compound & space group & functional & remark & alloy formation enthalpy from the P4/nmm parent compounds BaBrI and SrBrI [meV/atom] \\
\hline
orthorhombic ordered Ba$_{0.5}$Sr$_{0.5}$BrI & Imma & TPSS & doubtful: it includes the strain energy of another functional's geometry & 4.574 \\